Computed values

When ordered BeS0.8Te0.2 in I-4m2 is calculated with PET-MAD-S 1.6 (machine-learned potential), the volume is 15.9 Å³/atom. We ran PBE on Cu2TaNbS6 in Pmc21 (uniaxial [010] strain of -0.8%) and found that its volume is 20.2 Å³/atom.